Calculated properties

| Crystal | Space group | Method | net magnetic moment μ [μB per atom] |
|---|---|---|---|
| Ba2Be2SnO6 | R-3m | DFT-r2SCAN | 0.0 |
| NaAlH$_{2}$ | C2/m, no. 12 | DFT-r2SCAN | 0.0 |
| GeSiTe$_{3}$ | C2/m, no. 12 | vdW-DF3-opt2 | 0.0 |
| SrPtSi | P6$_{3}$/mmc, no. 194 | DFT-r2SCAN | 0.0 |